Within revTPSS, YNi4Cu (#216) is found to have a density of states within about 0.2 eV of the Fermi level of 1.077 states/eV per atom.